DFT results

- pentatitanium trisilicide [#193], bound Br–vacancy pair, with the vacancy on the Si site,, Br coordinated by 9 Ti and 2 Si: r2SCAN nearest Br–Ti separation 2.58 Å, nearest Br–Si separation 3.15 Å, off-center displacement of Br from the vacancy at the nearest ideal Si site 0.09 Å